DFT results

At the r2SCAN+D3(BJ) level, NbW3S4Se4 (Pm) (-0.75% strain applied along the [010] axis) shows a DOS within ~0.4 eV of EF of 0.234 states/eV per atom, an energy relative to the unstrained structure of 0.736 meV per atom and a uniaxial stress (tension positive) of -1.564 GPa.